Calculated properties

Task: estimate the DFT-PBEsol result for NbWO4 (Cmmm, No. 65) (+2.25% shear strain between [001] and [100]).
Answer: calculated Eg 0.00 eV

Q: What does mBJ give for NaLi6BiO6 (R-3m, No. 166)?
A: The me* is 0.72 m_e.

Task: estimate the PET-OMat-S (machine-learned potential) result for Ti3VO8 (P-4m2, No. 115) (at 7.5 GPa).
Answer: mean atomic volume 11.2 Å^3/atom

Task: estimate the LAK result for VAlO3 (R-3, No. 148).
Answer: magnetic moment per atom 0.40 μB/atom